Simulation summary

Crystal  Symmetry  Method  Remark  Result
AuCu4Sn  F-43m  TPSS  doubtful: it includes the strain energy of another functional's geometry  ΔHf -0.02 eV per atom
Y3GaAlN5  R3m  PET-OMat-S (machine-learned potential)  -  VRH shear modulus G 34.61 GPa; VRH Young's modulus 94.67 GPa; C11 180.8 GPa; C12 83.35 GPa; C13 75.64 GPa; C33 249.7 GPa
In2Al2Sb3As  R3m  MACE-MPA-0 (machine-learned potential)  -  cell volume per atom 31.2 Å³ per atom
BiCrF6  R-3  HSE06  doubtful: it relaxed to a cell whose proportions differ from the given one's by over 8%  ΔHf -2.74 eV per atom